Calculated properties

DFT (PBEsol) run on TiTa₂Ge₂ (P4/mbm), (100) slab, 13.4 Å thick film finished: work function = 4.36 eV
HSE03 run on BiRhBr₆, neutral Rh vacancy in a sheet, simulation box of 32 atoms finished: ionization potential = 7.23 eV
r2SCAN+rVV10 run on Fe2O3 (R-3c), P substituting for O, 1 in 24 finished: density of states within about 0.4 eV of the Fermi level = 0.314 states/eV per atom, spin polarisation near the Fermi level = -83.34 %, largest spin moment on one atom = 4.017 μB
DFT (PBEsol) run on SnGe₃O₈ (C2), Sb substituting for Ge (site 2 of 2), 1-in-6 replacement finished: net spin moment of the cell = 1 μB, largest spin moment on one atom = 0.217 μB
PET-OMat-S (machine-learned potential) run on Pt5PdZn4 (P4/mmm) finished: bulk modulus = 176 GPa
HSE06 hybrid DFT run on Sr4In2N (I41/amd), B substituting for N, 1 in 4 (remark: doubtful: a missing or small moment may come from starting with too little spin, or none) finished: density of states within about 0.4 eV of the Fermi level = 0.521 states/eV per atom
SCAN+rVV10 run on SnSiGe2 (C222), neutral Si vacancy (site 1 of 2), 24-atom cell finished: calculated gap between filled and empty levels = 0.000 eV
MS1 run on Pd₂AgZn (Fm3̄m) finished: density of states within about 0.4 eV of the Fermi level = 0.224 states/eV per atom